Calculated properties

tetragonal NdOF (space group P4/nmm, No. 129) by HISS -> net magnetic moment μ 1.0 μB per atom
hexagonal CsBrF2 (space group P6_3/mmc, No. 194) by DFT-r2SCAN -> crystallographic density D_x 3.345 g/cm^3, mean nearest-neighbor separation 2.234 Å, lattice parameter along the a axis 4.957 Å, cell parameter along the c axis 11.70 Å, average nearest-neighbor distance at the 6-coordinate Cs site 3.016 Å
A15 W, +1.5% isotropic strain within the (001) plane by DFT-HSE06 -> min. optical phonon freq. at Γ (imag. as negative) 93.36 cm-1
monoclinic Ga2Se2S (space group Cm, No. 8) by DFT (LDA) (remark: doubtful) -> hole conductivity effective mass (directional harmonic mean) 0.703 m₀
ramsdellite-type TiO2, 10 GPa by PET-OMAD-S (machine-learned potential) -> min. optical phonon freq. at Γ (imag. as negative) 97.17 cm-1
rhombohedral CsRbK2ZnSb2 (space group R3m, No. 160) by r²SCAN+D4 -> CBM effective mass 0.27 m₀
tetragonal Mn3Pb (space group P4mm, No. 99) by DFT-r2SCAN -> net magnetic moment μ 0.0 μB per atom
orthorhombic CsAuO (space group Cmcm, No. 63) by DFT-r2SCAN -> CBM effective mass 0.93 m₀
orthorhombic Au2GeTe3 (space group Imm2, No. 44) by PET-OMat-S (machine-learned potential) -> polycrystalline shear modulus in the Voigt-Reuss-Hill approximation 12.12 GPa, modulus of elasticity (Hill average) 33.47 GPa, isotropic Poisson ratio (VRH) 0.381, aggregate compressional wave velocity V_P 2.896 km s⁻¹, polycrystalline shear wave velocity 1.272 km s⁻¹, Debye temperature Θ_D from the average sound velocity 135.5 K
monoclinic InAl2NP2 (space group Cm, No. 8) by DFT-r2SCAN -> formation energy -0.6 eV atom⁻¹
monoclinic CaAg2 (space group C2/m, No. 12) by DFT-PBEsol -> electronic density of states near the Fermi level (within about 0.4 eV) 0.386 states/eV per atom
cubic IrRhHgGa (space group F-43m, No. 216) by DFT-r2SCAN -> crystallographic density D_x 15.27 g/cm^3, mean nearest-neighbor separation 2.713 Å, lattice parameter along the a axis 6.266 Å, average nearest-neighbor distance at the 8-coordinate Hg site 2.713 Å
rhombohedral SrInGaSnO6 (space group R3, No. 146) by DFT-HSE06 -> CBM effective mass 0.25 m₀
monoclinic SiBr2Cl (space group C2/m, No. 12) by DFT (LDA) -> min. optical phonon freq. at Γ (imag. as negative) 36.25 cm-1
hexagonal ordered Hf0.5Ti1.5TaN3 (space group P-6m2, No. 187) by DFT-r2SCAN -> formation energy -1.6 eV atom⁻¹
tetragonal LuY3Ag2 (space group P4/mmm, No. 123) by DFT-HSE06 -> electronic density of states near the Fermi level (within about 0.2 eV) 0.837 states/eV per atom
rhombohedral CaBi2S4 (space group R-3m, No. 166) by PBEsol+D3 -> formation energy -1.0 eV atom⁻¹
orthorhombic ordered BeCdSe0.5Te1.5 (space group Amm2, No. 38) by TASK (remark: doubtful) -> CBM effective mass 0.22 m₀
C54 TiSi2 (space group Fddd), +2% biaxial strain in the (010) plane, other dimensions held by MACE-MPA-0 (machine-learned potential) -> ΔE vs. the undeformed cell 13.05 meV atom⁻¹, average in-plane stress (σ_xx + σ_yy)/2 (tensile > 0) 7.066 GPa
rhombohedral SrCdS2O8 (space group R-3, No. 148) by SevenNet-0 (machine-learned potential) (remark: without LO-TO splitting) -> highest-frequency Γ mode without LO–TO splitting 1110 cm-1
rhombohedral YWN3 (space group R3c, No. 161), 10 GPa by DSH+SOC -> theoretical band gap 2.2 eV
monoclinic ZnSiPSb (space group Cc, No. 9), ε_biax = +1.5% in the (001) plane, all other strains zero by r²SCAN+D3(BJ)-ATM (remark: doubtful) -> mean clamped-ion dielectric constant 12.40, static refractive index n(0) averaged over directions 3.521
monoclinic B3AlN3As (space group Cm, No. 8) by DFT-HSE06 -> bulk modulus K 241 GPa
tetragonal Cd5Al3 (space group P4/mmm, No. 123) by DFT-r2SCAN -> formation energy 0.2 eV atom⁻¹
trigonal SrMn2Bi2 (space group P-3m1, No. 164) by DFT-PBEsol (remark: not the ground state) -> average volume per atom 28 Å³/atom
ScAlPAs (space group R3m), +1% biaxial strain in the (11-20) plane, other dimensions held by B1WC -> theoretical band gap 1.7 eV
Mg2RhAl3 (space group R-3m) by DFT-r2SCAN -> ρ × λ parallel to the c axis 15.22 10⁻¹⁶ Ω m²
anti-Ruddlesden–Popper Ca4Bi2O, strained +6.75% in shear between [001] and [110] by DFT-PBEsol (remark: without LO-TO splitting) -> highest-frequency Γ mode without LO–TO splitting 313 cm-1
Ga5AlN4As2 (space group P3m1) by HSE12+SOC -> average volume per atom 15 Å³/atom
tetragonal Rh2CuAl (space group P4/mmm, No. 123) by WC -> average volume per atom 13 Å³/atom
NaBiSn2O6 (space group R3) by DFT-r2SCAN -> formation energy -1.7 eV atom⁻¹
hexagonal ordered Zr0.5Ti0.5B2 (space group P6/mmm, No. 191), 2/2 superlattice by DFT-PBEsol -> electronic density of states near the Fermi level (within about 0.4 eV) 0.115 states/eV per atom